MoNb2S8V [Pmm2, orthorhombic], As dopant on a S site (next to 1 Mo and 2 Nb), 6.25% As by PBEsol+DMFT → maximum PM-phase persistent d-shell moment 0.781 μ_B, maximum instantaneous local moment of a d shell 1.911 μ_B
AgLaSeTe [P2_1/c, monoclinic], Co dopant on an Ag site, 12.5% Co by PBEsol+DMFT → maximum PM-phase persistent d-shell moment 1.933 μ_B, maximum instantaneous local moment of a d shell 1.999 μ_B
Co3MoRh3Ta [P-6m2, hexagonal] by PBEsol+DMFT → maximum PM-phase persistent d-shell moment 0.394 μ_B, maximum instantaneous local moment of a d shell 1.800 μ_B
Nb3S8V [Imm2, orthorhombic] by PBEsol+DMFT → maximum PM-phase persistent d-shell moment 0.782 μ_B, maximum instantaneous local moment of a d shell 1.906 μ_B, m*/m_band 1.402
Ga9YZr2 [P4/mmm, tetragonal], Ti dopant on a Zr site, 1 in 4 by PBEsol+DMFT → maximum PM-phase persistent d-shell moment 0.143 μ_B, maximum instantaneous local moment of a d shell 1.640 μ_B
Mg6NiO8 [Fm-3m, cubic] by PBEsol+DMFT → maximum PM-phase persistent d-shell moment 0.042 μ_B, maximum instantaneous local moment of a d shell 1.171 μ_B
GaNi3Te2 [P6_3/mmc, hexagonal], two-dimensional crystal, 1 layer by PBEsol+DMFT → maximum PM-phase persistent d-shell moment 0.086 μ_B, maximum instantaneous local moment of a d shell 0.997 μ_B, m*/m_band 1.317
AlNi5 [Cmmm, orthorhombic] by PBEsol+DMFT → maximum PM-phase persistent d-shell moment 0.189 μ_B, maximum instantaneous local moment of a d shell 1.020 μ_B
BaNiO3 (barium nickelate) [P6_3mc, hexagonal] by PBEsol+DMFT → maximum PM-phase persistent d-shell moment 0.040 μ_B, maximum instantaneous local moment of a d shell 1.181 μ_B
VO2 (vanadium dioxide) [P-1, triclinic], (1 0 0) face, 4.6 Å film by PBEsol+DMFT → maximum PM-phase persistent d-shell moment 0.982 μ_B, maximum instantaneous local moment of a d shell 1.600 μ_B
Mn12Co12WGe11 [P-62m] by PBEsol+DMFT → maximum PM-phase persistent d-shell moment 2.787 μ_B, maximum instantaneous local moment of a d shell 3.120 μ_B
Fe6InN2Zn [Fm-3m, cubic], neutral In vacancy defect, 40-atom cell by PBEsol+DMFT → maximum PM-phase persistent d-shell moment 1.387 μ_B, maximum instantaneous local moment of a d shell 2.151 μ_B
Co3Pd [P4/mmm, tetragonal], Ir dopant on a Pd site, 1 in 8 by PBEsol+DMFT → maximum PM-phase persistent d-shell moment 1.139 μ_B, maximum instantaneous local moment of a d shell 1.733 μ_B
CoNi2Ru [R-3m, rhombohedral], (10-10) face, 4.4 Å film by PBEsol+DMFT → maximum PM-phase persistent d-shell moment 1.498 μ_B, maximum instantaneous local moment of a d shell 1.831 μ_B, m*/m_band 2.813
NiTeO4 [P21/c], N substituting for O (next to 2 Ni and 1 Te), 1 in 24 by PBEsol+DMFT → maximum PM-phase persistent d-shell moment 1.855 μ_B, maximum instantaneous local moment of a d shell 1.899 μ_B
NiO4V [C2/m, monoclinic], (0 0 1) face, 18.0 Å film by PBEsol+DMFT → maximum PM-phase persistent d-shell moment 1.131 μ_B, maximum instantaneous local moment of a d shell 1.502 μ_B, m*/m_band 3.855
ZrPd2Au [I4/mmm] by PBEsol+DMFT → maximum PM-phase persistent d-shell moment 0.000 μ_B, maximum instantaneous local moment of a d shell 0.726 μ_B, m*/m_band 1.006
FeMnSi2 [Fm-3m, cubic], Re dopant on a Mn site, 1 in 8 by PBEsol+DMFT → maximum PM-phase persistent d-shell moment 0.298 μ_B, maximum instantaneous local moment of a d shell 1.781 μ_B
TiCuSb [I4/mmm], (001) surface, 6.7 Å film by PBEsol+DMFT → maximum PM-phase persistent d-shell moment 0.441 μ_B, maximum instantaneous local moment of a d shell 1.710 μ_B, m*/m_band 1.396
MgMnSc2 [P4/mmm, tetragonal], (1 1 0) face, 6.7 Å film by PBEsol+DMFT → maximum PM-phase persistent d-shell moment 2.303 μ_B, maximum instantaneous local moment of a d shell 2.845 μ_B
Cr2O8Sr3 [C2, monoclinic], (1 0 0) face, 12.9 Å film by PBEsol+DMFT → maximum PM-phase persistent d-shell moment 1.752 μ_B, maximum instantaneous local moment of a d shell 2.198 μ_B, m*/m_band 4.207
MnSb2 (manganese diantimonide) [Pa-3, cubic], (1 1 1) face, 11.2 Å film by PBEsol+DMFT → maximum PM-phase persistent d-shell moment 3.357 μ_B, maximum instantaneous local moment of a d shell 3.523 μ_B
MnS6Te2 [C2/m, monoclinic], neutral Mn antisite on the Te site, 27-atom cell by PBEsol+DMFT → maximum PM-phase persistent d-shell moment 3.267 μ_B, maximum instantaneous local moment of a d shell 3.488 μ_B
Fe2Co [P-6m2], (11-20) surface, 3.6 Å film by PBEsol+DMFT → maximum PM-phase persistent d-shell moment 2.645 μ_B, maximum instantaneous local moment of a d shell 2.830 μ_B
La3Mn2O14Sb3 [R-3m, rhombohedral] by PBEsol+DMFT → maximum PM-phase persistent d-shell moment 4.854 μ_B, maximum instantaneous local moment of a d shell 4.869 μ_B
Co5Fe2Ni3 [P3m1, trigonal] by PBEsol+DMFT → maximum PM-phase persistent d-shell moment 1.433 μ_B, maximum instantaneous local moment of a d shell 2.222 μ_B
AlMn2Si, slab cut parallel to the (100) plane, about 8 Å thick (on the ordered crystal's own axes), with Zn for the outermost Al by PBEsol+DMFT → maximum PM-phase persistent d-shell moment 2.707 μ_B, maximum instantaneous local moment of a d shell 3.041 μ_B
InOSc2Ti [P4/mmm, tetragonal] by PBEsol+DMFT → maximum PM-phase persistent d-shell moment 0.542 μ_B, maximum instantaneous local moment of a d shell 1.694 μ_B
Rh7Co2 [P-31m] by PBEsol+DMFT (remark: not the ground state) → maximum PM-phase persistent d-shell moment 0.904 μ_B, maximum instantaneous local moment of a d shell 1.730 μ_B
Al2Fe3MnZn2 [Fmmm, orthorhombic] by PBEsol+DMFT → maximum PM-phase persistent d-shell moment 2.930 μ_B, maximum instantaneous local moment of a d shell 3.207 μ_B
Cr2MnO8W [Cmmm, orthorhombic] by PBEsol+DMFT → maximum PM-phase persistent d-shell moment 2.964 μ_B, maximum instantaneous local moment of a d shell 3.123 μ_B
VS [Pnma], (110) surface, 4.1 Å film by PBEsol+DMFT → maximum PM-phase persistent d-shell moment 0.594 μ_B, maximum instantaneous local moment of a d shell 1.963 μ_B, m*/m_band 1.574